Simulation summary

At the r2SCAN level, Al3InP2Sb2 (11-20) (R3m, No. 160) (4.2 Å film) shows a computed band gap of 2.05 eV.

According to BEEF-vdW, CoHfSi (001) (Pnma, No. 62) (14.0 Å film) has a density of states within about 0.2 eV of the Fermi level of 0.843 states/eV per atom.

At the WC level, Al2AgCo (Cmme, No. 67) shows a formation energy of -0.25 eV per atom.

According to r2SCAN, NbV3Mo2Al2 (C2) has a density of states within about 0.4 eV of the Fermi level of 1.089 states/eV per atom and an energy of mixing from V2MoAl and Nb2MoAl in the Ama2 structure of 12.10 meV/atom.

According to sX-LDA, the point defect Bi_S (site 3 of 3) in cadmium sulfide (CdS) (R3m, No. 160) (1 in 12) has a computed gap between filled and empty levels of 0.000 eV and a largest spin moment on one atom of 0.385 μB.

According to TM, the point defect Si_Ti in delta′-dititanium nitride (I4_1/amd, No. 141) (12.5% Si) has a density of states within about 0.4 eV of the Fermi level of 0.509 states/eV per atom.

At the revTPSS level, dititanium carbide (Ti2C) (P-62m, No. 189) (remark: doubtful: it includes the strain energy of another functional's geometry) shows a formation energy of -0.52 eV per atom.

According to LDA, Bi2Ga3SbSe6Te3 (P31m, No. 157) (remark: doubtful: it includes the strain energy of another functional's geometry) has an energy of mixing from GaSbSe2Te and GaBiSe2Te in the P3m1 structure of 1.732 meV/atom.

At the PBEsol level, the point defect Mn_Ge (site 1 of 2) in germanium disulfide (GeS2) (Fdd2, No. 43) (1 in 12) shows a substitution energy of 0.68 eV.

According to r2SCAN, RuMo5Nb6 (001) (Immm, No. 71) (13.5 Å film) has a work function of 4.50 eV.

According to MS1, TiMo2Se6 (P3m1) has a density of states within about 0.4 eV of the Fermi level of 0.169 states/eV per atom.

According to PBEsol+DMFT, Ni2SrAs2O8 (R-3, No. 148) has a largest lasting moment of a d shell in the paramagnet of 1.867 μB and a largest instantaneous moment of a d shell of 1.904 μB.